r2SCAN+rVV10 predicts that wurtzite GaN with 8.33% Ca and 8.33% Hf on the cation sublattice ((0001) film, equibiaxial strain -2%, one SQS realization (Ga40Ca4Hf4N48), single polarization domain) (remark: this method missed its lab check) has a piezoelectric constant d33,f of a clamped film (along its normal) of 2.19 pm/V.
r2SCAN+rVV10 predicts that polar orthorhombic (space group No. 29) HfO2 co-substituted with Al (12.5% of cation sites) and Ti (6.25% of cation sites) plus compensating O-site vacancies (3.12% of O sites) (fully relaxed, one Hf26Al4Ti2O62 special quasirandom structure (SQS), single-domain, x_1 along the long axis and x_3 along P, with P referenced to fluorite) (remark: not checked against measurements; the polar phase is strongly distorted) has a piezoelectric constant d33,f of a clamped film (along c) of -6.51 pm/V.
r2SCAN+rVV10 gives wurtzite GaN with B on 8.33% of the cation sites ((0001) film at +2% biaxial strain, one quasi-random Ga44B4N48 cell, single domain) (remark: this method missed its lab check) a piezoelectric constant d33,f of a clamped film (along its normal) of 2.43 pm/V.
DFT-LDA gives HfO2:In (Pca2₁, 6.25% cation-site substitution, 1.56% of O sites vacant for charge balance) (ε_biax = +2%, (001) film, one Hf30In2O63 SQS, monodomain, axes: 1 long, 3 along P (P = 0 in fluorite)) (remark: not checked against measurements) a piezoelectric constant d33,f of a clamped film (along its normal) of -4.88 pm/V.
DFT-LDA gives polar orthorhombic (Pca21) HfO2 ((001) film at +2% biaxial strain, single domain, axis 1 the long one and 3 along the polarization as counted from fluorite) (remark: not checked against measurements) a piezoelectric constant d33,f of a clamped film (along its normal) of -5.54 pm/V.
DFT (r2SCAN) predicts that AlN in the wurtzite structure ((0001) thin film under -2% epitaxial strain, equal biaxial, single domain) (remark: not checked against measurements) has a piezoelectric constant d33,f of a clamped film (along its normal) of 2.56 pm/V.
DFT (r2SCAN) predicts that wurtzite AlN with Gd on 16.7% of the cation sites ((0001) film at -2% biaxial strain, one quasi-random Al40Gd8N48 cell, single domain) (remark: the same calculation in r2SCAN+rVV10 missed its lab check) has a piezoelectric constant d33,f of a clamped film (along its normal) of 3.40 pm/V.
r2SCAN+rVV10 gives wurtzite GaN alloyed with Sc at 41.7% of the cation sites ((0001) film, equibiaxial strain 0%, one SQS realization (Ga28Sc20N48), single polarization domain) (remark: this method missed its lab check) a piezoelectric constant d33,f of a clamped film (along its normal) of 9.93 pm/V.
r2SCAN+rVV10 gives Ce-doped polar orthorhombic Hf0.5Zr0.5O2 (Pca2₁) with Ce on 12.5% of cation sites (ε_biax = -2%, (001) film, one Hf14Zr14Ce4O64 SQS, monodomain, axes: 1 long, 3 along P (P = 0 in fluorite)) (remark: not checked against measurements) a piezoelectric constant d33,f of a clamped film (along its normal) of -2.38 pm/V.
r2SCAN+rVV10 gives wurtzite GaN alloyed with Gd at 8.33% of the cation sites ((0001) film, equibiaxial strain -2%, one SQS realization (Ga44Gd4N48), single polarization domain) (remark: this method missed its lab check) a piezoelectric constant d33,f of a clamped film (along its normal) of 1.89 pm/V.
DFT-LDA gives Hf-doped wurtzite Al0.75Sc0.25N with Hf on 6.25% of cation sites and charge-compensating vacancies on 2.08% of cation sites ((0001) film, equibiaxial strain -2%, one SQS realization (Al32Sc12Hf3N48), single polarization domain) (remark: the same calculation in r2SCAN+rVV10 missed its lab check) a piezoelectric constant d33,f of a clamped film (along its normal) of 11.09 pm/V.
DFT (PBEsol) predicts that ZrO2:Sc (Pca2₁, 6.25% cation-site substitution, 1.56% of O sites vacant for charge balance) (ε_biax = +2%, (001) film, one Zr30Sc2O63 SQS, monodomain, axes: 1 long, 3 along P (P = 0 in fluorite)) (remark: not checked against measurements) has a piezoelectric constant d33,f of a clamped film (along its normal) of -5.99 pm/V.
r2SCAN+rVV10 predicts that wurtzite GaN with La on 16.7% of the cation sites ((0001) film at -3% biaxial strain, one quasi-random Ga40La8N48 cell, single domain) (remark: this method missed its lab check) has a piezoelectric constant d33,f of a clamped film (along its normal) of 1.51 pm/V.
DFT (PBEsol) gives HfO2:Sc (Pca2₁, 6.25% cation-site substitution, 1.56% of O sites vacant for charge balance) (ε_biax = 0%, (111) film, one Hf30Sc2O63 SQS, monodomain, axes: 1 long, 3 along P (P = 0 in fluorite)) (remark: not checked against measurements) a piezoelectric constant d33,f of a clamped film (along its normal) of -1.29 pm/V.
DFT (PBEsol) predicts that Hf0.5Zr0.5O2:La (Pca2₁, 6.25% cation-site substitution, 1.56% of O sites vacant for charge balance) (ε_biax = -1%, (001) film, one Hf15Zr15La2O63 SQS, monodomain, axes: 1 long, 3 along P (P = 0 in fluorite)) (remark: not checked against measurements) has a piezoelectric constant d33,f of a clamped film (along its normal) of -3.41 pm/V.
DFT-LDA gives wurtzite AlN alloyed with La at 8.33% of the cation sites ((0001) film, equibiaxial strain 0%, one SQS realization (Al44La4N48), single polarization domain) (remark: the same calculation in r2SCAN+rVV10 missed its lab check) a piezoelectric constant d33,f of a clamped film (along its normal) of 5.15 pm/V.